Calculated properties

PtTeI2 (space group P21/m) by evGW@r²SCAN -> theoretical minimum direct band gap 1.707 eV
CsRbK2BeAs2 (space group #160) by DFT-HSE06 -> theoretical minimum direct band gap 1.438 eV
YZrB4 (space group P6/mmm), 1 + 1 superlattice by DFT-PBEsol -> in-plane ρ0 × λ (⊥ c) 11.64 10⁻¹⁶ Ω m², c-axis resistivity–mean free path product 15.35 10⁻¹⁶ Ω m², Poisson's ratio (Hill) 0.133, polycrystalline P-wave velocity 9.170 km/s, polycrystalline shear wave velocity 5.966 km/s, elastic Debye temperature θD 878.9 K
1T-SnS2, +0.75% [0001]/[11-20] shear strain by DFT (LDA) (remark: doubtful: it relaxed to a cell whose proportions differ from the given one's by over 8%) -> wavenumber of the lowest-lying optical phonon at the Brillouin zone centre (negative if imaginary) 206.7 cm-1
Cu4SnP10 (space group #160) by HSE12s+SOC -> theoretical minimum direct band gap 1.502 eV
Sc2CuSi2 (space group #127) by DFT-HSE06 (remark: without LO-TO splitting) -> highest-frequency Γ mode without LO–TO splitting 419 cm-1
Sc4BiSb3S4 (space group #107) by DFT-r2SCAN -> D(E) averaged from about 0.4 eV below to about 0.4 eV above EF 0.418 states/eV per atom
BaPb3O4 (space group #107), lattice parameters set to SrPb3O4 values by MACE-MPA-0 (machine-learned potential) -> wavenumber of the lowest-lying optical phonon at the Brillouin zone centre (negative if imaginary) 47.17 cm-1
Sr2Y3ScO8 (space group #31) by DFT-r2SCAN -> mh* (harmonic average over directions) 2.684 m₀, highest zone-center phonon frequency of the computed cell 611.0 cm-1, formation energy referenced to the Pnma phases of SrY2O4 and SrSc2O4 9.098 meV/atom
CsHgBrI2 (space group P21/m) by PBEsol+D3(BJ) (remark: doubtful: it includes the strain energy of another functional's geometry) -> E_form -1.18 eV per atom
Ag4BC (space group P4/mmm) by DFT-HSE06 -> wavenumber of the lowest-lying optical phonon at the Brillouin zone centre (negative if imaginary) -36.27 cm-1
Rb2MgSiSe4 (space group #121) by DFT-PBEsol -> E_form -1.02 eV per atom